First-principles data

Q: What does r²SCAN give for a (20-21)-oriented surface of niobium manganese aluminum carbide NbMn2AlC2 [P63/mmc, no. 194]?
A: The surface formation energy is 1.66 J/m^2.